Simulation summary

We ran DFT-r2SCAN on Sr2LaBiO6 (R-3) and found that its average volume per atom is 16 Å³ per atom.
We ran r2SCAN+rVV10 on Ba3Ta2Se8 (P2) and found that its average volume per atom is 28 Å³ per atom.
When Tl2BaTiF8 (P2/m) is calculated with DFT-r2SCAN, the average volume per atom is 18 Å³ per atom.
When Ba3Mg2Zn4 (C2/m) is calculated with DFT-r2SCAN, the average volume per atom is 31 Å³ per atom.
When Ru2O3F3 (R-3) is calculated with DFT-r2SCAN, the average volume per atom is 12 Å³ per atom.
When Cs2Ba3I8 (C2/m) is calculated with r2SCAN+rVV10, the average volume per atom is 59 Å³ per atom.
When ZrAuB (Cmcm) is calculated with DFT-r2SCAN, the average volume per atom is 14 Å³ per atom.
We ran DFT-r2SCAN on V5Zn2Ga2 (C2/m) and found that its average volume per atom is 14 Å³ per atom.